First-principles data

gas-phase DEA reaction InHI + e⁻ → InH⁻ + I by CCSD(T)//ωB97X-D3(BJ) (remark: not checked against measurements) => thermodynamic threshold (T = 0 K) 1.21 eV
gas-phase ion-pair formation e⁻ + ZrCl3(SMe) → ZrCl2(SMe)⁺ + Cl⁻ + e⁻ by r2SCAN-D4//ωB97X-D3(BJ) (remark: not checked against measurements) => thermodynamic threshold (T = 0 K) 8.62 eV